Simulation summary

monoclinic AlB$_{3}$P$_{4}$ in Cm was studied in r2SCAN+D3(BJ), where its hole mass (harmonic mean over directions) equals 0.326 m_e.
inverse spinel Mg2SnO4 in Imma (+3% shear strain between [010] and [001]) was studied in LAK (remark: doubtful), where its hole mass (harmonic mean over directions) equals 2.384 m_e.
Within GGA-PBE, cubic tin nitride in I$\bar{4}$3d (remark: doubtful: the gap is so narrow that the bands may be inverted) is found to have a hole mass (harmonic mean over directions) of 1.914 m_e.
Within RPBE, Tl9Sb2AsS9 in P3m1 (+2% biaxial strain in the (11-20) plane) (remark: doubtful) is found to have a hole mass (harmonic mean over directions) of 1.558 m_e.